DFT results

[r2SCAN] trigonal CaZn2Sb2 (P-3m1, trigonal), (10-11) face, film thickness 10.4 Å: EA = 3.50 eV
[LDA] cubic Ge3N4 (I-43d, cubic): calculated energy gap = 2.42 eV
[PBE] hexagonal Sc2SeTe2 (P-6m2, hexagonal), V_Sc⁰ (3-fold site), 35-atom supercell (remark: doubtful): density of electronic states g(E) within roughly 0.4 eV on either side of the Fermi level = 0.120 states/eV per atom
[PBE] CdZn2S3 (P3m1), neutral Zn vacancy (site 2 of 4), 36-atom cell: average outward relaxation of the first-neighbor shell around the defect = 0.027 Å, maximum change in position of a host atom = 0.089 Å